When Pd7Au (Fm-3m) is calculated with mBEEF, the electronic DOS in a window of about ±0.2 eV centered on the Fermi energy is 1.606 states/eV per atom. We ran optB88-vdW on ZrMoSe3Te (P3m1) (at a pressure of 4 GPa) and found that its electronic DOS in a window of about ±0.2 eV centered on the Fermi energy is 0.480 states/eV per atom. When RuB (P-6m2) is calculated with DFT (LDA), the electronic DOS in a window of about ±0.2 eV centered on the Fermi energy is 0.266 states/eV per atom and the mean carrier speed at the Fermi energy is 6.793 10⁵ m/s. When Lu2AlSi2 (Immm) is calculated with hybrid DFT (HSE06), the electronic DOS in a window of about ±0.2 eV centered on the Fermi energy is 0.348 states/eV per atom. When CaAlF6 (Fm-3m) (+0.75% uniaxial strain along [111]) is calculated with DFT (PBEsol), the electronic DOS in a window of about ±0.2 eV centered on the Fermi energy is 1.378 states/eV per atom, the total energy per atom referenced to zero strain is 0.060 meV atom⁻¹ and the applied uniaxial stress (σ > 0 for tension) is 0.148 GPa. When rock-salt NbC is calculated with sX-LDA, the electronic DOS in a window of about ±0.2 eV centered on the Fermi energy is 0.304 states/eV per atom and the mean carrier speed at the Fermi energy is 9.716 10⁵ m/s. We ran hybrid DFT (HSE06) on PdAu2Sn4 (R-3m) and found that its electronic DOS in a window of about ±0.2 eV centered on the Fermi energy is 0.365 states/eV per atom. When NiCu8 (I4/mmm) is calculated with DFT (PBEsol), the electronic DOS in a window of about ±0.2 eV centered on the Fermi energy is 0.344 states/eV per atom, the G_VRH is 65.94 GPa, the Young's modulus E in the Hill approximation is 175.8 GPa, the single-crystal elastic constant C11 is 284.4 GPa, the single-crystal elastic constant C12 is 88.23 GPa and the single-crystal elastic constant C13 is 154.3 GPa. We ran r2SCAN+rVV10 on AgRh4Ti5 (P4/mmm) and found that its electronic DOS in a window of about ±0.2 eV centered on the Fermi energy is 1.110 states/eV per atom. We ran DFT (PBEsol) on InN (P-6m2) and found that its electronic DOS in a window of about ±0.2 eV centered on the Fermi energy is 0.187 states/eV per atom and its mean carrier speed at the Fermi energy is 3.903 10⁵ m/s. When SrIrGe2 (R-3m) (+2.25% biaxial strain in the (0001) plane, other dimensions held) is calculated with hybrid DFT (HSE06), the electronic DOS in a window of about ±0.2 eV centered on the Fermi energy is 0.578 states/eV per atom, the mean carrier speed at the Fermi energy is 4.385 10⁵ m/s, the total energy per atom referenced to zero strain is 17.62 meV atom⁻¹ and the average in-plane stress (tensile positive) is 5.434 GPa. We ran DFT (r2SCAN) on Ga2AlAsSb2 (I-4m2) (-3% strain applied along the [110] axis) and found that its electronic DOS in a window of about ±0.2 eV centered on the Fermi energy is 0.347 states/eV per atom. When In3AlN3Sb (R3m) is calculated with hybrid DFT (HSE06), the electronic DOS in a window of about ±0.2 eV centered on the Fermi energy is 0.123 states/eV per atom. We ran DFT (LDA) on YRhIn2 (Cmcm) (remark: doubtful) and found that its electronic DOS in a window of about ±0.2 eV centered on the Fermi energy is 0.543 states/eV per atom. When Zr3Mo (Immm) is calculated with rMS-RPBEl, the electronic DOS in a window of about ±0.2 eV centered on the Fermi energy is 1.048 states/eV per atom and the mean carrier speed at the Fermi energy is 3.669 10⁵ m/s. When Cu2IrZn (P4/mmm) is calculated with hybrid DFT (HSE06), the electronic DOS in a window of about ±0.2 eV centered on the Fermi energy is 0.380 states/eV per atom and the mean carrier speed at the Fermi energy is 5.964 10⁵ m/s.